{"compound": "amorphous InGaZnO4 of low density (5.53 g/cm³)", "system": "Ga atom (bonded to 5 O at 1.82 to 2.13 Å), defect-free, quenched sample 6", "method": "r2SCAN with semicore states", "remark": "such values missed their lab check; a learned potential made the glass; the sign means little, as η is near 1", "⁷¹Ga quadrupole coupling C_Q (eQV_zz/h) [MHz]": -23.1}